AlCoSc (Amm2) by DFT (PBE) → energy of formation -0.48 eV/atom
ordered W$_{0.25}$Mo$_{0.75}$ (P4/mmm) by MACE-MPA-0 (machine-learned potential) → volume 15.8 Å³/atom